Simulation summary

When the solute Ge on the (100) surface of Cu in Fm-3m (unreconstructed, with the step along [011], on the vicinal (9 -1 1) surface with terraces 11.4 Å wide, one Ge per 7.6 Å of step, with Ge as an adatom on the terrace) is calculated with DFT-PBEsol, the Δz above the unrelaxed top layer of the terrace is 1.52 Å and the shortest germanium-copper distance is 2.38 Å.